Simulation summary

Within r2SCAN+rVV10, a film of NbSe2(0001) [P63/mmc] on CuSbS2(001) [Pnma] is found to have a shortest interatomic distance across the interface of 3.21 Å and an interface dipole potential of 1.34 eV.